DFT results

DFT-PBEsol run on Ti3Fe in Cmcm, Fe_i (q = 0) center, 24-atom host supercell, Fe-rich regime finished: defect formation energy = 1.1 eV
r²SCAN+SOC run on Hf2Zr3N4 in P-3m1, V_Zr (q = 0) center (6-fold site), 36-atom cell, μi = μi(pure element) (remark: doubtful: it includes the strain energy of another functional's geometry) finished: defect formation energy = 2.0 eV
hybrid DFT (HSE06) run on Mg3Cd3Zn2Se8 in P-4, neutral Cd vacancy (site 2 of 2), 32-atom cell, from the pure elements (remark: doubtful: it includes the strain energy of another functional's geometry) finished: defect formation energy = 4.2 eV
PET-OMat-S (machine-learned potential) run on Ga7As6Sb in Cm, V_As (q = 0) center (site 6 of 6), 42-atom cell, μi = μi(pure element) finished: defect formation energy = 2.9 eV